First-principles data

Within PBEsol, monoclinic Ba$_2$Br$_2$CN$_2$ in C2/m is found to have a static dielectric constant κ of 8. Within PBEsol, orthorhombic Cd$_4$S$_5$Zn in Imm2 (remark: doubtful) is found to have a static dielectric constant κ of 10.